| Formula | Space group | Method | Calculated direct band gap [eV] |
|---|---|---|---|
| CuLuTeSe | P3m1 | DFT-HSE06 | 2.62 |
| Tl2PbSb2Te5 | R3m | DFT-HSE06 | 0.41 |
| Cs2(ClO4)2·H2O | P1 | DFT-HSE06 | 7.62 |
| thallium lutetium selenide TlLu5Se8 | C2/m | DFT-HSE06 | 2.52 |